Simulation summary

clean α-Al2O3(0001), surface Al atom (bonded to 3 O, and to Br of the adsorbate; 0.4 Å above the adsorbate-free surface's top heavy atom; one of 3 alike) beside reacted SiBr4 (split into Br3Si (on Al and O) and Br (on Al)), coverage 0.73 per nm² by PBEsol ΔSCF on r2SCAN+rVV10 geometries (remark: its lab check passed, but had no case like this; other products may be lower) -> XPS chemical shift of Al 2p3/2 from the substrate component 0.57 eV